r2SCAN+rVV10 predicts that the reaction O-[C4H12NSi]* + HfI4 → O-HfI3* + [C4H12NSi]I at a full inhibitor layer of bis(dimethylamino)dimethylsilane (bound by SiMe2(NMe2)2 + H* → SiC4H12N* + C2H7N; 2.1 per nm²) on OH-terminated amorphous SiO2 (4.1 OH nm⁻²) (supercell area of 1.45 nm²) (remark: one patch of a glass that a learned potential made; the slab has a lower form) has a Bader charge of the reacting O atom at the transition state of -1.61 e, a Bader charge of the reacting Si atom at the transition state of 2.85 e, a Bader charge of the reacting Hf atom at the transition state of 2.21 e and a Bader charge of the reacting I atom at the transition state of -0.51 e.

r2SCAN+rVV10 predicts that the reaction Mo(CO)6 → Mo(CO)5* + CO at a full inhibitor layer of (dimethylamino)trimethylsilane (bound by SiMe3(NMe2) + H* → SiC3H9* + C2H7N; 2.7 per nm²), less one molecule per cell, on OH-terminated amorphous Al2O3 (7.2 OH nm⁻²) (supercell area of 1.11 nm²) (remark: one patch of a glass that a learned potential made; the slab has a lower form) has a Bader charge of the reacting O atom at the transition state of -1.38 e, a Bader charge of the reacting Mo atom at the transition state of 1.46 e and a Bader charge of the reacting C atom at the transition state of 1.11 e.

r2SCAN+rVV10 predicts that the reaction Ru(EtCp)* + H2 → RuH(EtCp)* + H* (with that H on an atom that held the fragment) on non-crystalline HfO2 with 6.7 OH groups per square nanometre and Ru(EtCp) grafted onto O by reaction of 1,1′-diethylruthenocene with a surface O-H group (EtCpH eliminated) (supercell area of 1.19 nm²) (remark: one patch of a glass that a learned potential made; the reference surface relaxed to a lower form) has a Bader charge of the reacting O atom at the transition state of -1.29 e and a Bader charge of the reacting Ru atom at the transition state of 0.75 e.